Simulation summary

the reaction CH3O* → HCHO* + H* on Ni(111) by r2SCAN+rVV10//rev-vdW-DF2 (remark: not checked against measurements) → reaction energy relative to isolated adsorbed species, without coadsorbate interactions 0.39 eV
reaction Al(N(CH3)2)2(iPr-amd)* → Al(N(CH3)2)2* + iPr-amd* on Al-terminated θ-CuAl2(001), iPr-amd: N,N'-diisopropylacetamidinate by rev-vdW-DF2 (remark: this method puts whole depositions too far uphill) → reaction energy relative to isolated adsorbed species, without coadsorbate interactions -0.29 eV
the reaction BH* → B* + H* on Co(0001) by RPBE//rev-vdW-DF2 (remark: not checked against measurements) → reaction energy relative to isolated adsorbed species, without coadsorbate interactions 0.43 eV
SiCl₂CH₃* → CH₃* + SiCl₂* on Si-terminated NbSi₂(101̄2) by optB88-vdW//rev-vdW-DF2 (remark: not checked against measurements) → reaction energy relative to isolated adsorbed species, without coadsorbate interactions 0.03 eV